Formula, Case, Method, Remark, Classical capture barrier from the configuration-coordinate curves (electron capture at charge +1) [eV], Marcus capture barrier (electron capture at charge +1) [eV], Classical capture barrier from the configuration-coordinate curves (hole capture at charge 0) [eV], Marcus capture barrier (hole capture at charge 0) [eV]
alpha-quartz silica, "F-Sn pair (F_O–Sn_Si), net spin 0 μB at charge +1 and 1 μB at charge 0, in a metastable form at charge +1", HSE06, "it has rearranged away from the named sites; such barriers missed their lab check, and real ones can be far lower", 1.59, 0.57, 1.15, 0.45